Computed values

the gas-phase dissociative electron attachment e⁻ + SiMeI → SiMe + I⁻ was studied in B2GP-PLYP-D3(BJ)//ωB97X-D3(BJ) (remark: not checked against measurements), where its thermodynamic threshold energy at 0 K equals 0.15 eV.
Within r²SCAN-D4//ωB97X-D3(BJ), the gas-phase DI channel e⁻ + InH₂Cl → 2e⁻ + InHCl⁺ + H (remark: not checked against measurements) is found to have a thermodynamic threshold energy at 0 K of 10.30 eV.
the gas-phase dissociative ionization e⁻ + AlCl3(SMe2) → AlCl2(SMe2)⁺ + Cl + 2 e⁻ was studied in ωB97M-V//ωB97X-D3(BJ) (remark: not checked against measurements), where its thermodynamic threshold energy at 0 K equals 11.24 eV.
the gas-phase dissociative electron attachment e⁻ + NbEtCl4 → NbEtCl3 + Cl⁻ was studied in PBE0-D3(BJ)//ωB97X-D3(BJ) (remark: not checked against measurements), where its thermodynamic threshold energy at 0 K equals -0.35 eV.
the reaction PFCl(g) + e⁻ → PCl(g) + F⁻(g) was studied in CCSD(T)//ωB97X-D3(BJ) (remark: not checked against measurements), where its thermodynamic threshold energy at 0 K equals 1.44 eV.
Within B2GP-PLYP-D3(BJ)//ωB97X-D3(BJ), the gas-phase dissociative electron attachment e⁻ + AlH2(OtBu) → AlH(OtBu)⁻ + H (remark: not checked against measurements) is found to have a thermodynamic threshold energy at 0 K of 2.48 eV.
the electron-induced dipolar dissociation of gaseous BH₂Br into Br⁻ and BH₂⁺ was studied in CCSD(T)//ωB97X-D3(BJ) (remark: not checked against measurements), where its thermodynamic threshold energy at 0 K equals 9.47 eV.
F atom elimination from InHF₂ upon gas-phase electron capture to leave the InHF⁻ anion was studied in PBE0-D3(BJ)//ωB97X-D3(BJ) (remark: not checked against measurements), where its thermodynamic threshold energy at 0 K equals 2.69 eV.